{"compound": "intermetallic Al₃Ni₂", "space_group": "R3̄m", "system": "+1% biaxial strain in the (11-20) plane", "method": "SevenNet-l3i5 (machine-learned potential)", "strain energy per atom [meV atom⁻¹]": 1.416, "mean in-plane stress (negative in compression) [GPa]": 1.647}
{"compound": "CrTi2HfN4", "space_group": "Pmmm", "system": "+1% biaxial strain in the (001) plane", "method": "MACE-MPA-0 (machine-learned potential)", "strain energy per atom [meV atom⁻¹]": 2.312, "mean in-plane stress (negative in compression) [GPa]": 3.709}
{"compound": "cesium cadmium lead bromide Cs₄CdPb₃Br₁₂", "space_group": "Im3̄m", "system": "+2.4% biaxial strain in the (001) plane", "method": "r2SCAN", "strain energy per atom [meV atom⁻¹]": 6.850, "mean in-plane stress (negative in compression) [GPa]": 1.147}
{"compound": "In2Ga3AlAs6", "space_group": "Cm", "system": "-2% uniaxial strain along [100]", "method": "PBEsol", "strain energy per atom [meV atom⁻¹]": 3.418, "longitudinal stress in uniaxial tension (+) or compression (−) [GPa]": -2.184}